Calculated properties

According to MS-PBEl, the (100) surface of KP (space group P212121) (9.0 Å film) (remark: doubtful: it includes the strain energy of another functional's geometry) has a surface energy σ of 0.3 J/m².
At the r2SCAN level, the La3FeC3 (100) surface (space group Cmcm) (thickness t = 8.6 Å) (remark: doubtful) shows a surface energy σ of 1.3 J/m².
According to MACE-MPA-0 (machine-learned potential), the La3NiSn (10-10) surface (space group P6_3/mmc) (thickness t = 12.8 Å) has a surface energy σ of 0.5 J/m².
According to PBEsol, the Ca2AgCu2 (010) surface (space group C2/c) (thickness t = 8.4 Å) has a surface energy σ of 0.9 J/m².
According to r2SCAN, the MnNiGe (001) surface (space group Pnma) (thickness t = 14.0 Å) has a surface energy σ of 1.7 J/m².
At the r2SCAN level, the Mg7In2Ga2 (100) surface (space group C2/m) (thickness t = 3.4 Å) (remark: doubtful: it includes the strain energy of another functional's geometry) shows a surface energy σ of 0.8 J/m².
According to PBEsol, the (101) surface of SrRu2Ge2 (space group I4/mmm) (4.0 Å film) has a surface energy σ of 1.7 J/m².
According to PBEsol, the TiPtAu (110) surface (space group I4mm) (thickness t = 7.1 Å) has a surface energy σ of 1.6 J/m².
According to PBEsol, the SrMgAgSn2 (100) surface (space group I-4m2) (thickness t = 13.8 Å) has a surface energy σ of 0.8 J/m².
According to N12, the Cu2CdGeSeTe3 (010) surface (space group Cm) (thickness t = 8.5 Å) (remark: doubtful: it includes the strain energy of another functional's geometry) has a surface energy σ of 0.3 J/m².
At the r2SCAN level, the ZrWGe (100) surface (space group Pnma) (thickness t = 14.0 Å) shows a surface energy σ of 3.0 J/m².
According to vdW-DF2, the NbW2Mo3 (010) surface (space group Cmmm) (thickness t = 19.0 Å) (remark: doubtful: it includes the strain energy of another functional's geometry) has a surface energy σ of 3.5 J/m².